Simulation summary

compound; symmetry; case; functional; remark; result
C_Se defect in a free-standing 1T-PtSe2 monolayer; -; -; rev-vdW-DF2; such values missed their lab check; "(+/0) defect level above the top of the valence band -0.24 eV; (+/0) defect level below the bottom of the conduction band 1.55 eV; (+1/0) transition level referenced to vacuum -6.10 eV; (0/−) defect level above the top of the valence band 1.56 eV; (0/−) defect level below the bottom of the conduction band -0.25 eV; (0/-1) transition level referenced to vacuum -4.30 eV"
SiBrI3(a) → SiI3(a) + Br(a) on the Si-terminated (112) face of the tetragonal polymorph of WSi2; -; -; harmonic transition-state theory on RPBE//rev-vdW-DF2; "an adsorbate has partly split; the barrier may be far too high, as the path may not begin at the reactant's lowest pose; the saddle is mainly another motion than the bond's breaking; further bonds break past the saddle"; "log₁₀ of the forward rate constant k_f (s⁻¹) at 200 °C 3.0; log₁₀ of the forward rate constant k_f (s⁻¹) at 300 °C 4.6; log₁₀ of the forward rate constant k_f (s⁻¹) at 400 °C 5.7"
amorphous InGaZnO4; -; "O atom (bonded to 2 In and 2 Ga; to 1 In and 2 Ga without the defect; 3.42 Å from the defect) at interstitial H (charge -1; as a hydroxyl; nearest metals Ga at 2.4 Å, In at 2.6 Å, Ga at 2.7 Å, Zn at 2.8 Å and In at 3.3 Å)"; DFT-r2SCAN; "such values missed their lab check; a learned potential made the glass; it may ionize in a larger cell; metals trap two of the electrons, and in HSE06 such forms are almost never as stable as charge +1"; "C_Q(¹⁷O) -3.92 MHz; η (EFG) 0.82"
hydroxylated m-HfO2(-111) with terminal and bridging OH coverages of 2.3 and 2.3 nm⁻²; -; "surface Hf atom (bonded to 6 O, and to O of the adsorbate; 1.6 Å below the adsorbate-free surface's top heavy atom; one of 2 alike) beside the adsorbed product of the step O-H* + Ti(OiPr)4 → O-Ti(OiPr)3* + iPrOH, surface concentration Γ = 0.76 nm⁻²"; HSE06 ΔSCF on r2SCAN+rVV10 geometries; "its lab check passed, but had no case like this; its calibration, in a metal, may not carry over; the product may have lower forms; less sure for a transition metal in a compound"; hafnium 4f7/2 ionisation energy referred to the adsorbate-free surface's vacuum level after calibration against a single measured line 21.44 eV
w-GaN:Fe with Fe at 8.33% of cation sites; -; no applied stress, one SQS realization with cell contents Ga44Fe4N48, uniformly poled (one domain); DFT-r2SCAN; not checked against measurements; "piezoelectric constant e33 0.72 C m⁻²; piezoelectric constant e31 -0.39 C m⁻²; piezoelectric constant e15 -0.26 C m⁻²; effective thin-film piezoelectric coefficient e31,f -0.58 C m⁻²"
amorphous ternary oxide containing indium and zinc in a mole ratio of 1 to 1; -; "Zn atom (bonded to 4 O; 3.52 Å from the defect) at an O vacancy holding one H (charge -1; as H on metal; the missing O was bonded to 3 In and 1 Zn; nearest metals In at 1.7 Å, In at 2.3 Å, In at 2.5 Å, In at 2.5 Å and Zn at 3.5 Å)"; DFT-r2SCAN; "such values missed their lab check; a learned potential made the glass; it may ionize in a larger cell; metals trap two of the electrons, and in HSE06 such forms are almost never as stable as charge +1"; "⁶⁷Zn NQCC (C_Q) 24.5 MHz; η (EFG) 0.71"
gaseous Zr(NMe2)2; -; name: bis(dimethylamido)zirconium; ωB97M-V//ωB97X-D3(BJ); not checked against measurements; vertical detachment energy of the anion 0.54 eV
amorphous Si3N4 with surface densities of 4.3 NH2 and 4.3 NH per nm²; -; "MoCl5 adsorbed on a full inhibitor layer of octylphosphonic acid (bound by OctPO3H2 + NH2* → PC8H18O3* + NH3; 4.3 per nm²), 1.16 nm² supercell"; rev-vdW-DF2//r2SCAN+rVV10; "not checked against measurements; one patch of a glass that a learned potential made; the slab has a lower form"; E_ads of the molecule (negative = bound) -0.45 eV
Al(CH3)2ClI* + Cu* -> Al(CH3)ClI* + Cu(CH3)* step on the Al-terminated θ-CuAl2(001) slab; -; -; r2SCAN+rVV10//rev-vdW-DF2; "this method puts whole depositions too far uphill; the surface itself rearranges"; ΔE_r (each adsorbed species calculated separately) 0.04 eV
O vacancy with added S near the amorphous HfO2/amorphous In3GaZn2O8 interface; -; 0.1 Å into the a-HfO2 from interface 1; DFT-HSE06; one site in one model; "net spin polarization N↑ − N↓ in charge state 0 0.00 μ_B; distance from the S atom to its nearest bonded neighbor, Zn, in the 0 charge state 2.218 Å; IAO partial charge on S (charge state 0) -0.76 e"
gas-phase reaction AlH2Cl → AlH + HCl; -; -; PBE0-D3(BJ); -; "absolute wavenumber of the transition state's imaginary normal mode 816 cm⁻¹; d(Al-H) of the breaking bond in the transition state 1.746 Å; d(Al-Cl) of the breaking bond in the transition state 2.578 Å; d(Cl-H) of the forming bond in the transition state 1.562 Å"
hexagonal tungsten monocarbide; P-6m2; freestanding 1.77-nm-thick (10-10)-oriented thin film, [0001] transport at 300 K, 14 atomic planes, top and bottom surfaces differ, upper one terminated by C; PBEsol on rescaled r2SCAN geometries; "not checked against measurements; functionals differ widely on its moments"; "G_ball/W 11.9 G₀/nm; ballistic conductance per unit area 0.524 ×10¹⁵ S/m²; ballistic conductance per unit area relative to bulk 2.14; CRTA conductivity divided by the bulk value at identical τ 1.63"
RuF on Ru(0001); -; -; optB88-vdW//rev-vdW-DF2; the same calculation in rev-vdW-DF2 missed its lab check; E_f [reference phases: Ru(s), HF(g), H2(g)] 0.12 eV
monoclinic hafnium zirconate; P21; interstitial carbon atom, chemically ordered alloy; r2SCAN with HSE06 band edges; "a lower state may be missing; an unsure finite-size correction; such peaks were too low in GaN"; free-to-bound emission peak (radiative electron capture, initial q = +4) 1.34 eV
180° domain wall lying on (10-10) in R3c LiTaO3; -; X wall, +2% biaxial strain perpendicular to the polar axis; DFT-PBEsol; not checked against measurements; "wall energy 66.3 mJ/m²; areal energy barrier for rigid domain-wall motion by one step 8.2 mJ/m²; polarization difference across the domain wall 109.6 μC/cm²"
amorphous Al2O3 film surface with an areal OH density of 7.2/nm²; -; reaction OH* + aniline → NHPh* + H2O, 1.11 nm² surface unit cell, gas-phase pressure of 10 Pa; transition-state theory on rev-vdW-DF2//r2SCAN+rVV10; "not checked against measurements; one patch of a glass that a learned potential made; the slab has a lower form"; "E_A (Arrhenius) for volatile product desorption at 250 °C 0.47 eV; log10(k_des/s⁻¹) of the gaseous product at 250 °C 11.2"
the gas-phase ion-pair formation e⁻ + InCpMe → InMe⁺ + Cp⁻ + e⁻; -; -; CCSD(T)//ωB97X-D3(BJ); not checked against measurements; 0 K thermochemical threshold energy 6.80 eV
cubic columbium; Im-3m; manganese on a lattice site; DFT-PBEsol; "this method makes the host too soft in shear; this method missed its lab check"; "ΔE^f (hydrostatic, ΔV/V_0 = -1.5%) -128 meV; ΔE^f (hydrostatic, ΔV/V_0 = +1.5%) 124 meV; strain-induced shift in formation energy, uniaxial stress along [100], ε = -1% -28 meV; strain-induced shift in formation energy, uniaxial stress along [100], ε = +1% 24 meV"
monolayer of NbOBr2 isostructural with NbOI2; -; at +4% strain along the metal-oxygen chain axis with the other axis held, uniform polarization reversal at fixed lattice; r2SCAN+rVV10; not checked against measurements; switching barrier 178.26 meV per 8-atom cell
gas-phase reaction MoF2 → MoF + F; -; -; r2SCAN-D4//PBE0-D3(BJ); -; enthalpy of bond dissociation at 298 K 508.6 kJ/mol
Mg_Zn + H near the interface of amorphous HfO2 on amorphous InGaZn4O7; -; 2.3 Å into the a-InGaZn4O7 from interface 1; HISS; "one site in one model; not checked against measurements"; ΔE of the passivation reaction with H2 molecules as reference, E_F = midgap of a-InGaZn4O7 (ΔE < 0 exothermic) -2.29 eV
Ag atom inserted into amorphous Ti38B25N37; -; relaxed from the largest voids, site-averaged; DFT-r2SCAN; a learned potential made the glass; "electrons lost by Ag at the lowest-barrier hop's transition state (Bader analysis) -0.14 e; atoms-in-molecules (AIM) volume of Ag at the saddle of the easiest diffusion jump 18.1 Å3; atomic magnetic moment of Ag at the saddle of the minimum-barrier hop 0.0 μ_B; nearest-neighbour distance of Ag at the saddle point of the lowest-barrier hop 2.20 Å"
the gas-phase oxidative addition CuCl + SiH2Cl2 → CuH(SiHCl2)Cl; -; -; PW6B95-D3(BJ)//ωB97X-D3(BJ); "the same calculation in ωB97M-V missed its lab check on activation energies; part of the path wasn't followed, so the barrier may be higher"; transition-state enthalpy at 298 K (relative to the separated reactants, triplet path) 242.6 kJ/mol
OH-terminated α-cristobalite SiO2(101) (4.9 single silanols/nm²); -; etch step (*O)3Si(OH) + HF(g) → (*O)2SiF(OH) + *OH (HF breaking the Si-O back bond, with a neighbouring group of the surface as the proton's relay), 1.63 nm² surface cell; transition-state theory on r2SCAN+rVV10; "this method missed its lab check on barriers; a lower path may exist"; "log10(rate/s⁻¹) per free site, from the gas at 1 Torr and 250 °C -11.1; log10(rate/s⁻¹) per free site, from the gas at 1 Torr and 600 °C -6.0; log10(k/s⁻¹) from the adsorbed state at 25 °C -21.8; log10(k/s⁻¹) from the adsorbed state at 250 °C -7.3; log10(k/s⁻¹) from the adsorbed state at 600 °C 0.4"
wurtzite Al0.67Sc0.33N with Hf on 2.08% of the cation sites and C on 2.08% of the anion sites; -; stress-free, one quasi-random Al31Sc16HfCN47 cell; DFT-HSE06; the same calculation in r2SCAN+rVV10 missed its lab check; "ion-clamped dielectric constant perpendicular to c 4.86; high-frequency dielectric constant parallel to the c axis 5.11"
Si(100)-(2×1) with mixed OH/H termination (one OH and one H on every dimer, all OH on a common side of the row) in which 3.4 OH/nm² have been swapped for F; -; reaction OH(surface) + HF(g) → F(surface) + H2O(g), 1.18 nm² surface cell; HSE06//r2SCAN+rVV10; r2SCAN+rVV10 missed its lab check on metals; "mean energy change of the reaction on going from zero to this coverage -0.37 eV; average reaction energy from 2.5 per nm² to this coverage -0.38 eV"
CsCl-type RuGa; -; -; TASK; not checked against measurements; product of bulk resistivity and electron mean free path, ρ₀λ, for constant mean free path 5.85 ×10⁻¹⁶ Ω m²
individual copper atom adsorbed on Mo(110) with 1/4 ML of copper embedded in the first atomic layer; -; -; r2SCAN+rVV10; "this method missed its lab check on metal adatoms; the added element's arrangement is assumed"; ΔE_ads from the free atom (negative = exothermic) -3.803 eV
monolayer of GeSe isostructural with SnS; -; -2% armchair strain, transverse lattice parameter fixed, optimized from a polar starting geometry; DFT (LDA); not checked against measurements; "E_VBM − E_vac (top side) -4.308 eV; CBM vs. vacuum (top surface) -3.584 eV"
nonpolar orthorhombic Pbcn polymorph of HfO2 at cation fractions of 12.5% Al and 12.5% Ta; -; fully relaxed Hf24Al4Ta4O64 supercell, one special quasi-random structure; DFT-PBEsol; not checked against measurements; calculated energy band gap (counting any defect levels) 3.8 eV
amorphous indium gallium zinc oxide with an atomic ratio of In:Ga:Zn = 10:1:1; -; "O atom (bonded to 2 In and 1 Zn; 2.99 Å from the defect) at interstitial H (charge -1; as H on metal; nearest metals In at 1.8 Å, In at 1.9 Å, Ga at 3.1 Å, Ga at 3.3 Å and In at 3.3 Å)"; HSE06 on r2SCAN geometries; "such values missed their lab check; a learned potential made the glass; usually not the lowest form at this charge; includes a lasting rearrangement of the glass"; C_Q(¹⁷O) 5.57 MHz
zinc-blende SiGe; F-43m; Zn on Si's site, an ordered alloy, charge -2, atom: Ge with 1 Zn at 2.38 Å and 3 Si at 2.38 Å, 2.4 Å from the defect; PBEsol ΔSCF on r2SCAN geometries; "such values missed their lab check; one k-point can split like atoms by about 0.3 eV"; Ge 2p core-level shift (CLS) referenced to the ideal bulk crystal -1.06 eV